DFT results

orthorhombic Cs2ZnSi (space group Cmcm), (0 1 0) surface, 7.8 Å film by HSE -> work function 2.01 eV
MnPtSe4 (space group C2/m), sheet, 2 layers by rev-vdW-DF2+U (remark: not the ground state) -> work function 5.58 eV
rock-salt ScAs (space group Fm-3m), (001) surface, 16.2 Å film by GGA-PBEsol -> work function 4.41 eV
rhombohedral YSiO (space group R-3m), (11-20) surface, 9.4 Å film by EV93 -> work function 3.09 eV
monoclinic FePdSb4 (space group P2_1/c), (0 1 0) surface, 12.7 Å film by WC (remark: doubtful: the cells may differ in a second way, such as a distortion that only some of them made, so their differences needn't come from the stated change) -> work function 4.19 eV
tetragonal ZrTiZnGa (space group I-4m2), (1 0 0) surface, 8.3 Å film by HSE -> work function 3.97 eV
CaPd2SiP (space group I4mm), (100) surface, 8.2 Å film by r2SCAN-L -> work function 4.08 eV
monoclinic La6P5S (space group C2/m), (0 1 0) surface, 12.6 Å film by optB88-vdW -> work function 2.90 eV
Mg3Y3PtSi2 (space group P-62m), (10-10) surface, 6.2 Å film by r2SCAN+SOC -> work function 3.00 eV
Ta2AuAl (space group P4mm), (110) surface, 4.0 Å film by HSE (remark: doubtful) -> work function 4.61 eV
hexagonal Ta2Mn3Si (space group P6_3/mmc), (10-10) surface, 4.2 Å film by r²SCAN (remark: doubtful) -> work function 4.49 eV
SrPt2CuSi2, (10-10) thin film, about 11 Å thick (on the ordered crystal's own axes), with Ni for the outermost Pt by HSE (remark: doubtful) -> work function 4.34 eV